When AsIn₂PS₄Se₄ (No. 5) is calculated with rSCAN (remark: doubtful: it includes the strain energy of another functional's geometry), the energy of mixing ΔE_mix (reference states: InPS₂Se₂ and InAsS₂Se₂, both in space group C2) is 0.790 meV atom⁻¹.